Compound, Space group, Case, Method, Remark, Highest Γ-point phonon frequency [cm⁻¹]
ClCs2KO, P4/mmm, -, SevenNet-l3i5 (machine-learned potential), without LO-TO splitting, 242
MoSe4Zr, P-6m2, -, rVV10, without LO-TO splitting, 294
Be4Se3O, P-43m, -2% uniaxial strain along [110], PBEsol, without LO-TO splitting, 656
CuGaIrPd, F-43m, "(001) in-plane biaxial strain of +2%, no out-of-plane cell relaxation", PET-MAD-S 1.6 (machine-learned potential), without LO-TO splitting, 200